Calculated properties

hexagonal Bi(BF4)3 (P63/m, hexagonal), excess electron self-trapped as a small polaron
functional: r²SCAN
self-trapping energy: 2.22 eV
level position below the CBM: 4.55 eV
strain energy of the distorted lattice: 2.33 eV